Calculated properties

Calculations on Ni$_2$Ru$_3$Mo [Amm2] (uniaxially strained by +2% along [100]) with r²SCAN+rVV10 yield a cell volume per atom of 13.0 Å3/atom.

Calculations on Cu3BiTe4 [P-43m] with SOGGA yield an electronic density of states near the Fermi level (within about 0.2 eV) of 0.580 states/eV per atom.

With LAK, we obtain for In$_4$BP$_5$ [I-4m2] a formation enthalpy of -0.19 eV per atom.

Calculations on SnLu$_3$C [Pm-3m] with DFT-r2SCAN yield a calculated energy band gap of 0.00 eV.

With vdW-DF3-opt2, we obtain for NiTaNb2W4 [C2/m] (-1% biaxial strain in the (001) plane) an electronic density of states near the Fermi level (within about 0.2 eV) of 0.804 states/eV per atom.

Calculations on InF3 [Pm-3m] with DFT-PBEsol yield a min. optical phonon freq. at Γ (imag. as negative) of 101.8 1/cm, an ε$_∞$ (isotropic average) of 2.131, a static refractive index n(0) averaged over directions of 1.460 and a birefringence n$_∥$ − n$_⊥$ relative to the optic axis of 0.000. In experiments on InF3 (R-3c), the refractive index is 1.453 (at 589 nm).

Calculations on TaCrN$_2$ [Cm] with DFT-PBEsol yield a mass density of 11.28 g/cc, an avg. NN distance r$_{NN}$ of 2.093 Å, a lattice parameter a of 5.006 Å, a b-axis length of 2.950 Å, a cell length c of 5.447 Å and a lattice angle β of the conventional cell of 107.3 °.

With PET-MAD-S 1.6 (machine-learned potential), we obtain for GaAlCr$_5$Mo [Pmm2] a cell volume per atom of 12.4 Å3/atom.